First-principles data

| Formula | Symmetry | System | Theory | Remark | Substitutional energy [eV] |
|---|---|---|---|---|---|
| Al4Ga2InN7 | R3m, no. 160 | C-for-N substitution (C_{N}) (site 5 of 7), sublattice concentration 1/21 | MACE-MPA-0 (machine-learned potential) | - | 2.83 |
| ZrHf2SeTe5 | P3m1, no. 156 | Bi-for-Hf substitution (Bi_{Hf}) (next to 6 Te), sublattice concentration 1/8 | rVV10 | - | 2.61 |
| geikielite (magnesium titanate) | R-3, no. 148 | Y-for-Mg substitution (Y_{Mg}), sublattice concentration 1/8 | HSE06 | - | -0.85 |
| BaB2PbO6 | R-3 | F substituting for O, 1 in 24 | GGA-PBEsol | - | -0.62 |
| PtZnCaGe2 | I-4m2, no. 119 | Cd-for-Ca substitution (Cd_{Ca}), sublattice concentration 1/5 | HSE06 | doubtful: it includes the strain energy of another functional's geometry | 2.81 |
| Hf2Nb2CN3 | P4/mmm | Zr substituting for Hf (next to 6 N), 1 in 8 | r²SCAN+SOC | - | -0.13 |
| Ca3Mg7Zn4 | C2/m | In substituting for Mg (3-fold site), 1 in 21 | r²SCAN | - | -0.61 |
| Zn3Ta2O8 | C2/c | Pd substituting for Ta, 1 in 4 | mBEEF | doubtful: it includes the strain energy of another functional's geometry | 10.09 |
| ordered GaP0.75As0.25 | Cmc21, no. 36 | Ge-for-As substitution (Ge_{As}), sublattice concentration 1/4 | HSE06 | doubtful: it includes the strain energy of another functional's geometry | 1.89 |
| Cd2SnO4 | Pbam | H substituting for O (4-fold site), 1 in 16 | r²SCAN | - | 4.38 |
| RhIr6V | P4/mmm, no. 123 | W-for-vanadium substitution (W_{V}), sublattice concentration 1/4 | r²SCAN | - | 0.71 |
| In4CuAg3Te8 | P-4, no. 81 | Tl-for-In substitution (Tl_{In}) (site 2 of 3), sublattice concentration 1/8 | vdW-DF2 | doubtful: it includes the strain energy of another functional's geometry | 0.74 |
| Ni3IrY2 | R-3m, no. 166 | Co-for-Ir substitution (Co_{Ir}), sublattice concentration 1/4 | GGA-PBEsol | - | 1.23 |
| VMoW2Se8 | Pmm2, no. 25 | Nb-for-W substitution (Nb_{W}) (site 2 of 2), sublattice concentration 1/4 | HSE06 | doubtful: it includes the strain energy of another functional's geometry | -0.95 |
| TaZnAl2 | P4/mmm | Mo substituting for Ta, 1 in 8 | GGA-PBEsol | - | 0.33 |
| Mg2Ga | P-62m | Cd substituting for Mg (next to 6 Ga and 6 Mg), 1 in 24 | WC | doubtful: it includes the strain energy of another functional's geometry | -0.07 |